First-principles data

Calculations on BaMg₃Se₄ (P6₃/mmc, no. 194) with HSE06 yield a calculated smallest direct gap of 2.503 eV.
With PBEsol+D3(BJ), we obtain for Li2TeIBr5 (Cm) (+2% uniaxial strain along [100], other dimensions held) a calculated smallest direct gap of 1.770 eV.